Calculated properties

1. CaLu2Ru in P4/mmm, on the lattice of CaY2Ru: LAK (remark: doubtful) average Fermi velocity 3.616 10⁵ m/s
2. Ti2ZrC in C2/m: DFT-PBEsol (remark: doubtful) average Fermi velocity 2.373 10⁵ m/s
3. tetragonal CaLa in P4/nmm, No. 129: DFT-PBEsol (remark: doubtful) average Fermi velocity 1.746 10⁵ m/s
4. L12 TiPd<sub>3</sub>, biaxially strained by -1.5% in the (111) plane: OFR2 average Fermi velocity 2.315 10⁵ m/s, energy difference ΔE with respect to the unstrained lattice 9.145 meV per atom, mean in-plane stress (negative in compression) -6.789 GPa
5. Cr2MoFe in Fm-3m, on the lattice of V2MoFe: DFT (LDA) (remark: doubtful) average Fermi velocity 1.796 10⁵ m/s
6. B2 MnPd, sheared by +3.6% between the [110] and [001] axes: rVV10 (remark: not the ground state; doubtful) average Fermi velocity 4.789 10⁵ m/s
7. cubic PdAg in Pm-3m, No. 221: OFR2 average Fermi velocity 4.077 10⁵ m/s
8. orthorhombic ScInCdAl in Pmmm, No. 47: DFT-PBEsol (remark: doubtful) average Fermi velocity 7.298 10⁵ m/s